{"formula": "ordered SrHf0.5Ti0.5O3", "sg": "P4/mmm, tetragonal", "xc": "GGA-PBEsol", "cell volume per atom [A^3/atom]": 12.8}